DFT results

Calculations on rhombohedral ZrMgO3 (R3c) (temperature: 300) with Boltzmann equation in the hybrid HSE06 yield an average lattice thermal conductivity at 300 K from the Boltzmann transport equation (HSE06) of 10.30 W/(m·K), a HSE06 Boltzmann-transport lattice thermal conductivity κl along the poorest-conducting direction at 300 K of 9.88 W/(m·K), a max/min LTC anisotropy at 300 K (DFT-HSE06 + BTE) of 1.13, a mean ratio of phonon linewidth to phonon frequency at 300 K from the Boltzmann equation with HSE06 force constants of 1.58 % and a wave-like tunneling fraction of κL at 300 K from the Boltzmann transport equation with HSE06 of 3.72 %.
With HSE06, on the structure from r2SCANh, we obtain for orthorhombic Ta2AlO6 (Cmmm) an ε∞ (HSE06) of 5.36.
Calculations on orthorhombic Ni2Ti4As3 (Amm2) with r2SCAN yield a r2SCAN plasma frequency of 1.88 eV, a 300 K resistivity of 8-nm-wide square nanowires calculated with the r²SCAN functional of 95.3 μΩ cm, a Ziman resistivity ρe-ph at T = 77 K (r²SCAN) of 12.26 μΩ cm, a τ_Drude(300 K) of 13.99 fs, a temperature coefficient of the phonon-limited resistivity at 300 K in r2SCAN of 0.379 % per K and a maximum-to-minimum directional resistivity ratio from the r²SCAN functional of 1.91.
Calculations on orthorhombic CuBa2O3 (Immm) with rev-vdW-DF2 yield a magnetization M of 0.0 μB per atom.
Calculations on TiNb3O6 (R-3) with HSE06, on the structure from r2SCAN yield an ε∞ (HSE06) of 7.61.
Calculations on Mg3(BO3)2 (Pnnm) with Boltzmann equation in r2SCAN yield a fractional contribution of intermode tunnelling to κph at T = 300 K from the phonon Boltzmann equation in r2SCAN of 4.05 %, a lattice thermal conductivity anisotropy κ_max/κ_min at 300 K (r2SCAN) of 1.32, a κ_lat along the lowest-conductivity axis (T = 300 K, r²SCAN) of 10.36 W/(m·K), a mean relative phonon linewidth at 300 K (r2SCAN) of 1.2 % and an average κL at 300 K (BTE, r2SCAN) of 12.04 W/(m·K).
Calculations on wurtsalt ZrZnN2 (temperature: 300, grain: 2, mass of: Zn, mass: 28.0) with Boltzmann equation in r2SCAN, with Zn's mass set to 28 yield an orientation-averaged phonon thermal conductivity at 300 K from the Boltzmann transport equation using r²SCAN and a modified mass for one element of 9.61 W/(m·K), a phonon thermal conductivity κph in the highest-κ direction at 300 K, from the Boltzmann equation with r2SCAN and a modified mass for one element of 9.89 W/(m·K), a minimum over directions of the lattice thermal conductivity κl at 300 K from r2SCAN Boltzmann transport with mass substitution on one element of 9.05 W/(m·K), a lattice thermal conductivity anisotropy κ_max/κ_min at 300 K with one element's mass changed (BTE, r2SCAN) of 1.09, a direction-averaged κL at 300 K without isotope scattering (r2SCAN phonon BTE, modified atomic mass for one element) of 9.76 W/(m·K) and an average phonon linewidth-to-frequency ratio at 300 K from the r2SCAN Boltzmann transport equation with the mass of one element modified of 3.60 %.
With r2SCAN, we obtain for Li3Sc5O8 (R-3m) a density of 3.77 g/cc, a ΔE vs. competing phases of 56 meV per atom, a cohesive energy of 6.16 eV atom⁻¹ and a D(EF) of 0.24 per eV per atom.
Calculations on tetragonal ordered Mg0.5Hg0.25Cd0.25Se (I-42m) with r2SCAN+rVV10 yield a calculated energy band gap of 1.5 eV.
With Boltzmann equation in r2SCAN, we obtain for trigonal InPt2Se3 (P-3m1) (remark: without scattering by electrons; metallic, and in good metals electrons carry most of the heat; the lattice part leaves out scattering by electrons, so may be too high) a max-to-min anisotropy ratio of the phonon thermal conductivity at 300 K from r²SCAN BTE calculations of 3.26, a worst-direction phonon thermal conductivity kph at 300 K (Boltzmann transport, r2SCAN) of 0.93 W/(m·K) and an average κL (r2SCAN, 300 K) of 2.3 W/(m·K).
Calculations on hexagonal Nb3Se4 (P63/m) with r2SCAN, from the Fermi surface yield a ⟨ωp⟩ of 1.67 eV.
With r2SCAN, we obtain for tetragonal IrO2 (P42/mnm) a modulus of elasticity in shear of 109 GPa and a Young's modulus (Y) of 290 GPa.